formula	space group	system	method	remark	result	experiment
tetragonal GdSnN	P4/nmm	at 1 GPa	HSE06	-	lowest Γ-point phonon frequency excluding acoustic modes (imaginary reported as negative) 23.45 cm-1	-
triclinic MgInAlSeS3	P1	-	HSE03	doubtful: it includes the strain energy of another functional's geometry	MgInAlSe4–MgInAlS4 mixing energy (I-4 endmembers as reference) 2.392 meV/atom	-
monoclinic K4H2O2BrCl	Pm	-	PBEsol	-	volume per atom 21.5 Å³/atom	-
cubic CaSiO3 perovskite	Pm-3m	+1% uniaxial strain along [001]	r2SCAN	-	lowest Γ-point phonon frequency excluding acoustic modes (imaginary reported as negative) 225.4 cm-1; average high-frequency dielectric constant 3.550; mean long-wavelength refractive index 1.884; signed birefringence (nε − nω) 0.005	unstrained CaSiO3 (pseudowollastonite): refractive index 1.615 (at 589 nm, anisotropic crystal); unstrained CaSiO3 (wollastonite, triclinic, P-1): size of the birefringence 0.014 (at 589 nm, natural mineral)
tetragonal AgIn3As2Te2	P-4m2	-	PBEsol	-	volume per atom 30.5 Å³/atom	-
tetragonal Rb2Mg2H4ClF	I4/mmm	-	r2SCAN	doubtful: the cell and its end members may not have kept one structure	RbMgH2F–RbMgH2Cl mixing energy (P4/mmm endmembers as reference) 24.21 meV/atom	-
orthorhombic Sr2IrCuN2	Pmmm	on the lattice of Ca2IrCuN2	MACE-MPA-0 (machine-learned potential)	without LO-TO splitting	highest Γ-point phonon frequency 640 cm-1	-
Cs2RuBrCl5	I4mm	-	PBEsol	-	B0 12 GPa	-
monoclinic CsRb3Pd2Te4	C2	-	r2SCAN	doubtful	static dielectric constant ε0 9.8	-
triclinic CuHg2GaTeS3	P1	-	BEEF-vdW	-	ΔHf -0.29 eV/atom	-
CsNaMg2As2	P4mm	-	HSE06	-	elastic constant C13 10.51 GPa; elastic constant C33 24.74 GPa; elastic constant C44 5.01 GPa; ν (Hill average) 0.264; longitudinal sound velocity vl (polycrystalline) 3.297 km/s; polycrystalline transverse sound velocity 1.868 km/s	-
LaAg5	F-43m	-	mBEEF	-	volume per atom 20.5 Å³/atom	-
tetragonal Ti2Ru3Al	P4/mmm	-	WC	-	theoretical energy gap 0.00 eV	-
Hg3Zn3Se4Te2	Cm	at 1 GPa	r2SCAN	-	cell parameter a 15.74 Å; b-axis lattice constant 4.262 Å; c 10.20 Å; mass per unit volume 6.902 g cm⁻³; mean distance to the closest neighbouring atom 2.535 Å; shortest Zn nearest-neighbour distance 2.436 Å	-
tetragonal SnSi5	I-4m2	at 4.5 GPa	r2SCAN	without LO-TO splitting	highest Γ-point phonon frequency 511 cm-1	-
cubic KTaO3	Pm-3m	+1.2% shear strain between [001] and [110]	HSEsol	-	theoretical energy gap 3.52 eV	unstrained KTaO3 (Pm-3m): band gap 3.42 eV
rhombohedral Ga5Al2SbAs6	R3m	-	r2SCAN	-	theoretical energy gap 0.17 eV	-
Sr2ScPO6	Fm-3m	-	r2SCAN	-	volume per atom 11.1 Å³/atom	-
orthorhombic W3Ta2Mo7	Immm	-	rev-vdW-DF2	-	theoretical energy gap 0.00 eV	-
tetragonal In2GaAlP4	I-4	-	revPBE0	-	theoretical energy gap 3.01 eV	Al0.25Ga0.25In0.5P (alloy, F-43m): band gap 2.25 eV (disordered alloy, at direct-indirect crossover composition)
AlPd2	I4/mmm	-	HISS	-	lowest Γ-point phonon frequency excluding acoustic modes (imaginary reported as negative) 116.0 cm-1	-
HfTiAsP	P-6m2	-	MACE-MPA-0 (machine-learned potential)	-	elastic constant C44 122.3 GPa; ν (Hill average) 0.230; longitudinal sound velocity vl (polycrystalline) 5.616 km/s; polycrystalline transverse sound velocity 3.324 km/s; ΘD (elastic) 420.6 K	-
orthorhombic TaNb2Au6Pb3	Cmmm	-	HSE06	-	theoretical energy gap 0.00 eV	-
orthorhombic CsKAgF5	Pmmm	-	rVV10	doubtful: it includes the strain energy of another functional's geometry	ΔHf -2.07 eV/atom	-
rhombohedral SrCaSbI	R3m	-	PBEsol	-	static dielectric constant ε0 13.4	-
TiIr2Cu	I4/mmm	-	revTPSS	doubtful: it includes the strain energy of another functional's geometry	ΔHf -0.44 eV/atom	-
BaSrCaWO6	F-43m	-	HSE06	-	theoretical energy gap 4.28 eV	-
Zr4Ta4AgAu3	I4mm	-	SOGGA	-	volume per atom 18.5 Å³/atom	-
orthorhombic Ba2HfTiRh2P4	C222	-	HSE06	-	longitudinal sound velocity vl (polycrystalline) 4.303 km/s; polycrystalline transverse sound velocity 2.167 km/s; ΘD (elastic) 261.2 K	-
Sr2NiCuSb2	P-6m2	-	MACE-MPA-0 (machine-learned potential)	-	ΔHf -0.67 eV/atom	-
tetragonal AgIn2AsTe2	I-4m2	-	r2SCAN	-	cell parameter a 4.454 Å; c 19.41 Å; mass per unit volume 5.756 g cm⁻³; mean distance to the closest neighbouring atom 2.723 Å	-
monoclinic CuAgB2S2Se2	C2	+1.6% biaxial strain in the (010) plane, other dimensions held	PET-OMat-S (machine-learned potential)	-	strain energy Es 4.899 meV/atom; ⟨σ∥⟩ (tension positive) 2.839 GPa	-